Computed values

r2SCAN on HSE06 geometries run on sinoite (Si2N2O), silicon-site chromium (CrSi), charge +1, spin 1/2, about C1 symmetry, nucleus: Cr with 1 O at 1.70 Å and 3 N at 1.75 to 1.77 Å, part of the defect and with the most spin (remark: transition-metal guests' couplings missed their lab check; the orbital term is left out, and may be large; in a test radical the isotropic part was over 25% off the all-electron value) finished: axial ⁵³Cr hyperfine coupling b (A∥ = a + 2b) = -18.6 MHz